Computed values

Formula; Symmetry; Case; Theory; Remark; Result
Ti2Nb3CN4(010); Immm; 8.6 Å slab; DFT (PBE); -; mean density of states in a window of roughly ±0.2 eV centred on E_F 0.378 states/eV per atom
ScInN2; R-3m; neutral v_In, 28 atoms/cell; DFT (PBEsol); doubtful; "net spin magnetic moment per cell 0.267 μB; highest spin moment of any atom 0.030 μB"